Calculated properties

* ZrSiC2 (No. 186): PBEsol calculated lowest direct bandgap 0.833 eV
* TaVO5(100) surface (No. 31), slab thickness = 5.6 Å: PBE calculated lowest direct bandgap 1.754 eV
* zinc blende ZnS(110) surface (No. 216), slab thickness = 3.8 Å: PBE0@PBE calculated lowest direct bandgap 4.756 eV [experiment: bulk ZnS (β, F-43m): band gap 3.6 eV (0 K)]
* MoSTe (No. 8): PBE+D3(BJ) calculated lowest direct bandgap 1.118 eV